DFT results

[ωB97M-V/SMD//B3LYP-D4] the second intermediate in the aqueous cleavage of the Ti-O bond of Ti(OH)3-OTi(OH)3 (a cluster model of TiO2) by H2O2 (keeping its O-O bond), 3 further explicit waters, etchant at 1 mol/L, a path on which the metal first binds the new group; at this point: with the bond whole and a new group other than water on the metal: Wiberg index of the scissile Ti–O bond to the leaving group = 0.89, IAO charge on the central Ti atom = 1.49 e, IAO partial charge of the leaving oxygen atom = -0.75 e
[ωB97M-V/SMD//B3LYP-D4] first intermediate in the aqueous cleavage of the Ti-O bond of Ti(OH)3-OSi(OH)3 (a cluster model of a silicate of Ti) by H3PO4, 3 further explicit waters, etchant at 1 mol/L, a path on which the metal first binds the new group; at this point: with the bond whole and a new group other than water on the metal: Wiberg index of the scissile Ti–O bond to the leaving group = 0.98, IAO charge on the central Ti atom = 1.53 e, IAO partial charge of the leaving oxygen atom = -0.85 e
[ωB97M-V/SMD//B3LYP-D4] third transition state in the aqueous cleavage of the Ti-O bond of Ti(OH)3-OSi(OH)3 (a cluster model of a silicate of Ti) by F⁻, 3 further explicit waters, etchant at 1 mol/L, a path on which the metal first binds the new group; at this point: Ti-O breaks: Wiberg index of the scissile Ti–O bond to the leaving group = 0.08, IAO charge on the central Ti atom = 1.48 e, IAO partial charge of the leaving oxygen atom = -0.92 e
[ωB97M-V/SMD//B3LYP-D4] second transition state for cleavage of the Ti–O bond in the TiO₂ cluster model Ti(OH)₃-OTi(OH)₃ by HF₂⁻ in water, 3 further explicit waters, etchant at 1 mol/L, a path on which the metal first binds the new group; at this point: Ti-F forms: Wiberg index of the scissile Ti–O bond to the leaving group = 0.76, IAO charge on the central Ti atom = 1.54 e, IAO partial charge of the leaving oxygen atom = -0.75 e, Wiberg bond order (WBO) of the forming titanium–fluorine bond = 0.08
[ωB97M-V/SMD//B3LYP-D4] TS2 for cleavage of the Ti–O bond of the TiO₂ model cluster Ti(OH)₃-OTi(OH)₃ by H₂SO₄ in water, 3 further explicit waters, etchant at 1 mol/L, its parts already together, a path on which the metal first binds the new group; at this point: Ti-O breaks: Wiberg index of the scissile Ti–O bond to the leaving group = 0.04, IAO charge on the central Ti atom = 1.43 e, IAO partial charge of the leaving oxygen atom = -0.80 e
[ωB97M-V/SMD//B3LYP-D4] the second intermediate in the aqueous cleavage of the Ti-O bond of TiF3-OTi(OH)3 (a cluster model of TiO2) by HF2⁻, 3 further explicit waters, etchant at 1 mol/L, a path on which the metal first binds the new group; at this point: with the bond whole and a new group other than water on the metal: Wiberg index of the scissile Ti–O bond to the leaving group = 0.60, IAO charge on the central Ti atom = 1.63 e, IAO partial charge of the leaving oxygen atom = -0.73 e
[ωB97M-V/SMD//B3LYP-D4] the first intermediate in the aqueous cleavage of the Ti-O bond of TiF3-OTi(OH)3 (a cluster model of TiO2) by H3PO4, 3 further explicit waters, etchant at 1 mol/L, a path on which the metal first binds the new group; at this point: with the bond whole and a new group other than water on the metal: Wiberg index of the scissile Ti–O bond to the leaving group = 1.18, IAO charge on the central Ti atom = 1.61 e, IAO partial charge of the leaving oxygen atom = -0.71 e
[ωB97M-V/SMD//B3LYP-D4] fourth transition state in the aqueous cleavage of the Ti-O bond of Ti(OH)3-OTi(OH)3 (a cluster model of TiO2) by HF2⁻, 3 further explicit waters, etchant at 1 mol/L, a path on which the metal first binds the new group; at this point: Ti-O breaks: Wiberg index of the scissile Ti–O bond to the leaving group = 0.04, IAO charge on the central Ti atom = 1.56 e, IAO partial charge of the leaving oxygen atom = -0.84 e
[ωB97M-V/SMD//B3LYP-D4] first intermediate in the aqueous cleavage of the Ti-O bond of Ti(OH)3-OSi(OH)3 (a cluster model of a silicate of Ti) by HF, 3 further explicit waters, etchant at 1 mol/L, a path on which the metal first binds the new group; at this point: with the bond whole and a new group other than water on the metal: Wiberg index of the scissile Ti–O bond to the leaving group = 0.93, IAO charge on the central Ti atom = 1.58 e, IAO partial charge of the leaving oxygen atom = -0.88 e, bond order (Wiberg) of the new Ti–F linkage = 0.75
[ωB97M-V/SMD//B3LYP-D4] the fourth intermediate in the aqueous cleavage of the Ti-O bond of Ti(OH)3-OTi(OH)3 (a cluster model of TiO2) by H2PO4⁻, 3 further explicit waters, etchant at 1 mol/L, a path on which the metal first binds the new group; at this point: with the bond whole and a new group other than water on the metal: Wiberg index of the scissile Ti–O bond to the leaving group = 0.21, IAO charge on the central Ti atom = 1.50 e, IAO partial charge of the leaving oxygen atom = -0.79 e
[ωB97M-V/SMD//B3LYP-D4] the first transition state in the aqueous cleavage of the Ti-O bond of Ti(OH)2F-OTi(OH)3 (a cluster model of TiO2) by HF, 3 further explicit waters, etchant at 1 mol/L, a path on which the metal first binds the new group; at this point: Ti-F forms and H transfer: Wiberg index of the scissile Ti–O bond to the leaving group = 0.96, IAO charge on the central Ti atom = 1.55 e, IAO partial charge of the leaving oxygen atom = -0.74 e, Wiberg bond order (WBO) of the forming titanium–fluorine bond = 0.06
[ωB97M-V/SMD//B3LYP-D4] first transition state encountered when HF and H₃O⁺ jointly cleave the Ti-O bond of TiF₃-OTi(OH)₃ (a cluster representing TiO₂) in aqueous solution, 3 further explicit waters, etchant at 1 mol/L, its parts already together, a path on which the metal first binds the new group; at this point: Ti-F forms and H transfer: Wiberg index of the scissile Ti–O bond to the leaving group = 0.96, IAO charge on the central Ti atom = 1.64 e, IAO partial charge of the leaving oxygen atom = -0.68 e, Wiberg bond order (WBO) of the forming titanium–fluorine bond = 0.07